Q: What does the bands' velocities (r2SCAN, with PBEsol's spin-orbit correction) give for ScPd2Au [P4/mmm] (spin-orbit: if heavy)?
A: The unscreened plasma frequency ω<sub>p</sub> from the r²SCAN functional is 2.69 eV.

Q: What does the bands' velocities (r2SCAN, with PBEsol's spin-orbit correction) give for ReB2 [R-3m] (spin-orbit: if heavy)?
A: The unscreened plasma frequency ω<sub>p</sub> from the r²SCAN functional is 6.43 eV.

Q: What does DFT (r2SCAN) give for Ti3BeB5 [Imma]?
A: The unscreened plasma frequency ω<sub>p</sub> from the r²SCAN functional is 3.33 eV, the line resistivity at 8 nm linewidth and 300 K (square cross-section, r2SCAN) is 28.3 uOhm cm, the Ziman resistivity ρ<sub>e</sub>-ph at T = 77 K is 0.72 uOhm cm, the Drude momentum relaxation time at room temperature calculated with r²SCAN is 26.6 fs, the temperature coefficient of resistivity (TCR) due to electron-phonon scattering at room temperature, calculated with r2SCAN is 0.495 % per K and the maximum-to-minimum directional resistivity ratio from the r²SCAN functional is 1.52.

Q: What does the bands' velocities (r2SCAN, with PBEsol's spin-orbit correction) give for ThB<sub>2</sub>C [Pmma] (spin-orbit: if heavy)?
A: The unscreened plasma frequency ω<sub>p</sub> from the r²SCAN functional is 3.71 eV.

Task: estimate the the bands' velocities (r2SCAN, with PBEsol's spin-orbit correction) result for La5AuTe4 [I4/mmm] (spin-orbit: if heavy).
Answer: unscreened plasma frequency ω<sub>p</sub> from the r²SCAN functional 2.48 eV

Task: estimate the the bands' velocities (r2SCAN, with PBEsol's spin-orbit correction) result for Ti<sub>2</sub>TlC MAX phase (spin-orbit: if heavy).
Answer: unscreened plasma frequency ω<sub>p</sub> from the r²SCAN functional 3.46 eV

Q: What does DFT (r2SCAN) give for Sc<sub>3</sub>ZnAl<sub>7</sub>Ge [I4/mmm]?
A: The unscreened plasma frequency ω<sub>p</sub> from the r²SCAN functional is 4.35 eV, the line resistivity at 8 nm linewidth and 300 K (square cross-section, r2SCAN) is 28.5 uOhm cm, the r2SCAN electron-phonon resistivity at 77 K in the Ziman approximation is 2.74 uOhm cm, the Drude momentum relaxation time at room temperature calculated with r²SCAN is 13.8 fs, the temperature coefficient of resistivity (TCR) due to electron-phonon scattering at room temperature, calculated with r2SCAN is 0.375 % per K and the maximum-to-minimum directional resistivity ratio from the r²SCAN functional is 3.34.

Task: estimate the the bands' velocities (r2SCAN, with PBEsol's spin-orbit correction) result for Rh3Sn2Ge [P-62m] (spin-orbit: if heavy).
Answer: unscreened plasma frequency ω<sub>p</sub> from the r²SCAN functional 5.43 eV

Task: estimate the DFT (r2SCAN) result for MgCu<sub>2</sub>Ge [P6<sub>3</sub>/mmc].
Answer: unscreened plasma frequency ω<sub>p</sub> from the r²SCAN functional 5.66 eV, line resistivity at 8 nm linewidth and 300 K (square cross-section, r2SCAN) 26.9 uOhm cm, r2SCAN electron-phonon resistivity at 77 K in the Ziman approximation 3.22 uOhm cm, Drude momentum relaxation time at room temperature calculated with r²SCAN 8.7 fs, temperature coefficient of resistivity (TCR) due to electron-phonon scattering at room temperature, calculated with r2SCAN 0.354 % per K and maximum-to-minimum directional resistivity ratio 1.88

Task: estimate the DFT (r2SCAN) result for Ti<sub>2</sub>Be<sub>2</sub>C<sub>3</sub> [P6<sub>3</sub>/mmc].
Answer: unscreened plasma frequency ω<sub>p</sub> from the r²SCAN functional 3.51 eV, line resistivity at 8 nm linewidth and 300 K (square cross-section, r2SCAN) 48.2 uOhm cm, r2SCAN electron-phonon resistivity at 77 K in the Ziman approximation 1.95 uOhm cm, Drude momentum relaxation time at room temperature calculated with r²SCAN 13.1 fs, phonon-limited temperature coefficient of resistivity α (300 K) 0.462 % per K and maximum-to-minimum directional resistivity ratio from the r²SCAN functional 1.67

Task: estimate the DFT (r2SCAN) result for Hf<sub>8</sub>C<sub>3</sub>N<sub>2</sub> [C2/m].
Answer: unscreened plasma frequency ω<sub>p</sub> from the r²SCAN functional 3.04 eV, line resistivity at 8 nm linewidth and 300 K (square cross-section, r2SCAN) 48.6 uOhm cm, r2SCAN electron-phonon resistivity at 77 K in the Ziman approximation 5.54 uOhm cm, Drude momentum relaxation time at room temperature calculated with r²SCAN 13.0 fs, phonon-limited temperature coefficient of resistivity α (300 K) 0.403 % per K and maximum-to-minimum directional resistivity ratio from the r²SCAN functional 1.78

Q: What does DFT (r2SCAN) give for LiCuSb [P4/nmm]?
A: The unscreened plasma frequency ω<sub>p</sub> from the r²SCAN functional is 5.45 eV, the line resistivity at 8 nm linewidth and 300 K (square cross-section, r2SCAN) is 24.9 uOhm cm, the r2SCAN electron-phonon resistivity at 77 K in the Ziman approximation is 2.61 uOhm cm, the Drude momentum relaxation time at room temperature calculated with r²SCAN is 11.6 fs, the temperature coefficient of resistivity (TCR) due to electron-phonon scattering at room temperature, calculated with r2SCAN is 0.356 % per K and the maximum-to-minimum directional resistivity ratio from the r²SCAN functional is 2.04.

Q: What does the bands' velocities (r2SCAN, with PBEsol's spin-orbit correction) give for Ti2AuN [P63/mmc]?
A: The unscreened plasma frequency ω<sub>p</sub> from the r²SCAN functional is 2.91 eV.

Task: estimate the DFT (r2SCAN) result for V<sub>5</sub>W<sub>5</sub>Si<sub>6</sub> [Cm].
Answer: unscreened plasma frequency ω<sub>p</sub> from the r²SCAN functional 2.31 eV, line resistivity at 8 nm linewidth and 300 K (square cross-section, r2SCAN) 142.5 uOhm cm, r2SCAN electron-phonon resistivity at 77 K in the Ziman approximation 17.07 uOhm cm, Drude momentum relaxation time at room temperature calculated with r²SCAN 6.7 fs, phonon-limited temperature coefficient of resistivity α (300 K) 0.381 % per K and maximum-to-minimum directional resistivity ratio from the r²SCAN functional 1.24

Q: What does DFT (r2SCAN) give for Tm<sub>2</sub>RuIr<sub>3</sub> [P6<sub>3</sub>/mmc]?
A: The unscreened plasma frequency ω<sub>p</sub> from the r²SCAN functional is 3.71 eV, the line resistivity at 8 nm linewidth and 300 K (square cross-section, r2SCAN) is 35.7 uOhm cm, the r2SCAN electron-phonon resistivity at 77 K in the Ziman approximation is 7.66 uOhm cm, the τ<sub>Drude</sub>(300 K) is 8.2 fs, the temperature coefficient of resistivity (TCR) due to electron-phonon scattering at room temperature, calculated with r2SCAN is 0.354 % per K and the maximum-to-minimum directional resistivity ratio from the r²SCAN functional is 2.02.

Q: What does DFT (r2SCAN) give for Mg<sub>6</sub>Pd<sub>3</sub>Sn [P-3m1]?
A: The unscreened plasma frequency ω<sub>p</sub> from the r²SCAN functional is 4.77 eV, the line resistivity at 8 nm linewidth and 300 K (square cross-section, r2SCAN) is 24.8 uOhm cm, the r2SCAN electron-phonon resistivity at 77 K in the Ziman approximation is 2.08 uOhm cm, the Drude momentum relaxation time at room temperature calculated with r²SCAN is 16.6 fs, the temperature coefficient of resistivity (TCR) due to electron-phonon scattering at room temperature, calculated with r2SCAN is 0.365 % per K and the maximum-to-minimum directional resistivity ratio from the r²SCAN functional is 1.39.

Task: estimate the DFT (r2SCAN) result for Na<sub>2</sub>Li<sub>2</sub>Zn<sub>15</sub> [R-3m].
Answer: unscreened plasma frequency ω<sub>p</sub> from the r²SCAN functional 5.26 eV, line resistivity at 8 nm linewidth and 300 K (square cross-section, r2SCAN) 27.2 uOhm cm, r2SCAN electron-phonon resistivity at 77 K in the Ziman approximation 3.31 uOhm cm, τ<sub>Drude</sub>(300 K) 9.6 fs, temperature coefficient of resistivity (TCR) due to electron-phonon scattering at room temperature, calculated with r2SCAN 0.355 % per K and maximum-to-minimum directional resistivity ratio from the r²SCAN functional 1.41

Task: estimate the the bands' velocities (r2SCAN, with PBEsol's spin-orbit correction) result for Ta<sub>4</sub>C<sub>3</sub> [C2/m] (spin-orbit: if heavy).
Answer: unscreened plasma frequency ω<sub>p</sub> from the r²SCAN functional 4.12 eV

Task: estimate the DFT (r2SCAN) result for TiNbB<sub>4</sub> [Cmcm].
Answer: unscreened plasma frequency ω<sub>p</sub> from the r²SCAN functional 6.61 eV, line resistivity at 8 nm linewidth and 300 K (square cross-section, r2SCAN) 16.5 uOhm cm, r2SCAN electron-phonon resistivity at 77 K in the Ziman approximation 0.26 uOhm cm, Drude momentum relaxation time at room temperature calculated with r²SCAN 18.7 fs, temperature coefficient of resistivity (TCR) due to electron-phonon scattering at room temperature, calculated with r2SCAN 0.507 % per K and maximum-to-minimum directional resistivity ratio from the r²SCAN functional 1.13